DFT results

HSE06@PBE gives H2HgSnO4 (Pmc21) a theoretical band gap E<sub>g</sub> of 1.73 eV.